Simulation summary

oxygen vacancy in amorphous In–Zn–O (In:Zn = 1:3), 153-atom sample no. 4
functional: DFT (r2SCAN)
remark: a learned potential made the glass; not checked against measurements
mean energy over all O sites relative to the most stable form found, charge +2, each only locally relaxed: 1.34 eV
standard deviation of the energy among all O sites at charge state +2 after local relaxation only: 0.59 eV

gaseous Hf(MeCp), name: (methylcyclopentadienyl)hafnium
functional: binary-encounter-Bethe (BEB) theory on Hartree-Fock orbitals with an ωB97M-V threshold
remark: not checked against measurements; its ionization threshold is unsure; Hartree-Fock's electronic state may differ from DFT's
total ionisation cross section σ_ion for 50 eV electrons: 18.9 Å²
total ionisation cross section σ_ion for 70 eV electrons: 19.3 Å²
total ionisation cross section σ_ion for 100 eV electrons: 18.2 Å²
total ionisation cross section σ_ion for 200 eV electrons: 14.0 Å²
total ionisation cross section σ_ion for 500 eV electrons: 8.08 Å²
total ionisation cross section σ_ion for 1000 eV electrons: 4.86 Å²

isolated neutral Zn–Y diatomic system, lowest electronic state found, classical scattering by the repulsive part of the potential, by centre-of-mass energy
functional: scalar-relativistic LDA
remark: not checked against measurements
transport cross section at 100 eV: 4.06 Å²
transport cross section at 300 eV: 2.49 Å²
transport cross section at 1000 eV: 1.39 Å²
transport cross section at 3000 eV: 0.737 Å²

OH⁻-mediated Ga–O bond scission in the Ga2O3 model cluster GaF2(H2O)-OGa(OH)2(H2O) in water, 3 further explicit waters, etchant at 1 mol/L, hydrolysis
functional: PBE0-D3(BJ)/SMD//B3LYP-D4
remark: this method missed its lab check; the change with temperature is unreliable; the metal has fewer neighbors than in many solids, so may react far more easily than its film; the metal may hold too few waters; ωB97M-V's barriers on metals are below measured ones; forms with a further bridge, which can be much lower, were left out
common logarithm of the transition-state theory (TST) rate per bond per second in 1 molar etchant at 80 °C: 9.0

α-cristobalite SiO2(101) with 2.4 -OSi(CH3)3 nm⁻² and 2.4 OH nm⁻², etch step (*O)Si(CH3)3 + HBr(g) → (*O)SiBr(CH3)2 + CH4(g) (HBr replacing CH3), 1.63 nm² cell
functional: r2SCAN+rVV10
d(Si–Br) of the new bond in the product: 2.24 Å

organosilicate glass (SiCOH) with one methyl group to three Si (modelled as Si30C10O55H30), one CO2 molecule, at one cell's bottleneck, centred 2.33 Å from the nearest atom of the undisturbed glass, closest contact O to H 2.23 Å
functional: transition-state theory on r2SCAN+rVV10
remark: not checked against measurements; the glass is a bond-switching model; may hold only below about 10^5 Pa; uncertain by an order of magnitude or more; a real film may be far more permeable
common logarithm of that cell's permeation coefficient in mol/(m s Pa) for a dilute gas at 25 °C: -13.4

O2 molecule at an interstitial site in amorphous InGaZnO with an In:Ga:Zn ratio of 4:2:3, at a site beside a void where it rests at charge 0 as a triplet O2 molecule, with O bonded to no metal, and O bonded to no metal, Fermi level at the conduction band minimum, against O2 gas
functional: hybrid DFT (HSE06)
remark: a learned potential made the glass; not checked against measurements, and a related check on crystals missed; without dispersion; one site in one model
formation energy at charge 0: 0.90 eV
formation energy at charge -1: -0.12 eV
formation energy at charge -2: -0.59 eV

4H-SiC (P63mc), In on C's site, 4H polytype, hexagonal (h) C site, charge +2, 3 unpaired electrons, no free-carrier scattering, 1e20 defects/cm³
functional: HSE06 (partly with r2SCAN force constants) + T-matrix and Boltzmann transport
remark: the same calculation in r2SCAN missed its lab check on dopants that give free carriers; the defect's scattering is probably a little low; leaves out scattering by the defect's spin or reorientation; from a small supercell, whose images affect the defect strongly
mean phonon-defect scattering rate at 2 THz (force-constant perturbation only): 0.35 ns⁻¹
mean phonon-defect scattering rate at 3 THz (force-constant perturbation only): 1.9 ns⁻¹
mean phonon-defect scattering rate at 4 THz (force-constant perturbation only): 8.3 ns⁻¹
mean phonon-defect scattering rate at 6 THz (force-constant perturbation only): 250 ns⁻¹
mean phonon-defect scattering rate at 8 THz (force-constant perturbation only): 160 ns⁻¹
mean phonon-defect scattering rate at 12 THz (force-constant perturbation only): 120 ns⁻¹